{"compound": "monoclinic gallium oxide", "system": "point defect Sb_Ga, charge +1, spin 1/2, on the Ga site with 6 O at a mean 2.00 Å, about Cs symmetry, nucleus: Sb with 6 O at 2.05 to 2.17 Å, part of the defect and with the most spin", "method": "PBEsol on HSE06 geometries", "remark": "this charge is never the stable one; the isotropic part lacks core polarization; in a test radical the isotropic part was over 25% off the all-electron value", "isotropic HFCC a_iso of antimony-121 [MHz]": 13055, "¹²¹Sb dipolar hyperfine coupling T (A∥ = a_iso + 2T) [MHz]": 5.36}
{"compound": "splitting of adsorbed SiHI2 into adsorbed SiI2 and one hydrogen adatom on the silicon-terminated (210) face of HfSi (axis lengths b < c < a)", "method": "harmonic transition-state theory on r2SCAN+rVV10//rev-vdW-DF2", "remark": "the same calculation in rev-vdW-DF2 missed its lab check on barriers; an adsorbate has partly split", "lg(k_fwd/s⁻¹) at 200 °C": 8.3, "lg(k_fwd/s⁻¹) at 300 °C": 9.2, "lg(k_fwd/s⁻¹) at 400 °C": 9.9}
{"compound": "O vacancy with added H near the interface of Hf0.5Zr0.5O2/SiO2 on Si(001)", "system": "0.1 Å on the Hf0.5Zr0.5O2 side of interface 2, the first interface of SiO2 with Hf0.5Zr0.5O2", "method": "DFT-HSE06", "remark": "one site in one model; shallow levels aren't counted; the passivant doesn't stay bonded at the defect; includes a wider rearrangement of the stack; its depth differs with its charge", "energetically favored charge state with E_F at the VBM of silicon [e]": 3, "q at E_F = E_CBM of Si [e]": 1}
{"compound": "Mo on the Si site at the (011) twin boundary in MnP-type NiSi", "system": "solute coverage of 1.51 nm⁻²", "method": "DFT-r2SCAN", "remark": "the solute's site lies off the boundary plane; the solute changed the boundary's structure", "shortest Mo–Ni interatomic distance [Å]": 2.41, "shortest Mo–Si interatomic distance [Å]": 2.54, "Mo solute Bader net charge [e]": 0.69, "segregation-induced normal expansion of the grain boundary, relative to the undecorated boundary [Å]": 0.15}
{"compound": "ligand redistribution InCl3(g) + BBr3(g) → InBrCl2(g) + BBr2Cl(g)", "method": "transition-state theory with Eckart tunneling on ωB97M-V//ωB97X-D3(BJ)", "remark": "not checked against measurements; overstated, as the saddle lies below the reactants", "log10 rate constant (cm3 molecule-1 s-1, 100 °C, high-P limit)": -11.9, "log10 rate constant (cm3 molecule-1 s-1, 200 °C, high-P limit)": -12.5, "log10 rate constant (cm3 molecule-1 s-1, 300 °C, high-P limit)": -12.9, "log10 rate constant (cm3 molecule-1 s-1, 400 °C, high-P limit)": -13.2}
{"compound": "parallel bilayer of GaSe-type AlSe in AbbA AbbA stacking", "system": "stacking listed bottom to top, anions in uppercase", "method": "optB86b-vdW", "remark": "not checked against measurements; sensitive to the choice of valence shells", "E − E(AbbA BccB) [meV per unit cell]": 65.60, "vdW gap d_vdW (atomic plane to atomic plane) [Å]": 3.860}
{"compound": "amorphous oxide of In and Ga in the atomic ratio 1:2", "system": "O atom (bonded to 2 In and 2 Ga; 2.58 Å from the defect) at an O vacancy (charge +2; the missing O was bonded to 1 In and 2 Ga; nearest metals Ga at 2.1 Å, Ga at 2.2 Å, In at 2.9 Å, In at 3.3 Å and Ga at 3.4 Å)", "method": "DFT-r2SCAN", "remark": "such values missed their lab check; a learned potential made the glass", "¹⁷O quadrupolar coupling constant C_Q [MHz]": 3.96, "electric field gradient asymmetry parameter": 0.81}
{"compound": "the gas-phase ligand exchange MoH3Cl + AlH3 → MoH4 + AlH2Cl", "method": "r2SCAN-D4//ωB97X-D3(BJ)", "remark": "not checked against measurements", "298 K reaction enthalpy [kJ mol⁻¹]": -5.3}
{"compound": "V_O–H complex near the o-Hf0.5Zr0.5O2(100)/a-SiO2 interface", "system": "3.0 Å from interface 1, on the orthorhombic Hf0.5Zr0.5O2 side", "method": "HISS", "remark": "one site in one model; a nearby site is lower; a lower state of another sort isn't counted; the passivant doesn't stay bonded at the defect; its depth differs with its charge; not checked against measurements", "reaction energy for defect passivation by H2 molecules (negative for exothermic), Fermi level at gap centre of orthorhombic-phase Hf0.5Zr0.5O2 [eV]": -0.56}
{"compound": "monoclinic zirconia", "space_group": "P2_1/c", "system": "(Ti_Zr–F_O) defect complex, charge -1, spin 1, on the O site with 3 Zr at a mean 2.09 Å, about C1 symmetry, nucleus: O with 3 Zr at 2.12 to 2.18 Å and 1 Ti at 2.27 Å, 2.27 Å from the atom with the most spin", "method": "r2SCAN on HSE06 geometries", "remark": "the sign means little, as η is near 1", "¹⁷O nuclear quadrupole coupling e²Qq/h [MHz]": 0.39}
{"compound": "amorphous In-Ga-Zn-O (In:Ga:Zn = 2:1:3)", "system": "Zn atom (bonded to 5 O; 3.73 Å from the defect) at an O vacancy with one H 3.6 Å away (charge -1; as H on metal; the missing O was bonded to 1 In, 2 Ga and 1 Zn; the metals nearest to the vacant site are Ga at 1.3 Å, In at 1.7 Å, Zn at 2.7 Å, Ga at 3.1 Å and Zn at 3.3 Å)", "method": "HSE06 on r2SCAN geometries", "remark": "such values missed their lab check; a learned potential made the glass; metals trap two of the electrons, and in HSE06 such forms are almost never as stable as charge +1", "QCC C_Q for Zn-67 [MHz]": 15.1}
{"compound": "Ru-Ti compound RuTi", "space_group": "Pm-3m", "system": "Os diffusing by the vacancy mechanism, replacing ruthenium, with a ruthenium-site vacancy as its partner", "method": "PBEsol on r2SCAN geometries", "remark": "not checked against measurements; activation energies built on it missed their lab check", "migration barrier in all three dimensions [eV]": 5.05, "highest saddle-point energy for solute jumps, relative to the most stable solute–vacancy pair [eV]": 5.05}
{"compound": "Ge(001)-(2×1) surface terminated with hydrogen except at the reaction site", "system": "band of the antisymmetric stretch of H bonded to B and Ge (mixed with the symmetric stretch of H bonded to B and Ge; one mode per cell) at the reacting site after the step B2H6(g) → BH3* + BH3(g) (at the two atoms of one dimer (bare Ge and bare Ge)), slab model with a cell area of 2.6 nm²", "method": "r2SCAN+rVV10", "remark": "the product may have lower forms", "weight of the assigned motion in the band [%]": 69}
{"compound": "lone Pt adatom on stepped Ag(111) at the B step (triangular microfacet)", "method": "transition-state theory on RPBE with r2SCAN+rVV10's prefactor", "remark": "the same calculation in r2SCAN+rVV10 missed its lab check on barriers; the adatom is metastable, as it's lower once it enters or rearranges the surface", "per-path rate constant for interlayer hopping down the step at 25 °C [s⁻¹]": 1.4, "per-path rate constant for interlayer hopping down the step at 100 °C [s⁻¹]": 380, "per-path rate constant for interlayer hopping down the step at 250 °C [s⁻¹]": 220000, "per-path rate constant for interlayer hopping down the step at 400 °C [s⁻¹]": 7.5e+06}
{"compound": "ZrCl4 on the clean W-terminated WC(0001) surface", "system": "coverage 1.14 per nm², reacted: split into ZrCl2 (on W) and 2 × Cl (on W), 2 Zr-Cl bonds opened", "method": "rev-vdW-DF2", "remark": "the same calculation in r2SCAN+rVV10 missed its lab check; other products may be lower", "reaction energy for chemisorption from the gas, with reaction at the surface (negative = exothermic) [eV]": -3.22}
{"compound": "amorphous In-Ga-Zn-O (In:Ga:Zn = 1:4:1)", "system": "O atom (bonded to 2 Ga and 1 Zn; 3.85 Å from the defect) at interstitial H (charge -1; as a hydroxyl; nearest metals Ga at 2.5 Å, Zn at 2.7 Å, In at 2.7 Å, Ga at 3.0 Å and In at 3.0 Å)", "method": "DFT-r2SCAN", "remark": "such values missed their lab check; a learned potential made the glass; it may ionize in a larger cell; metals trap two of the electrons, and in HSE06 such forms are almost never as stable as charge +1; includes a lasting rearrangement of the glass", "¹⁷O quadrupolar coupling constant C_Q [MHz]": 5.10, "electric field gradient asymmetry parameter": 0.49}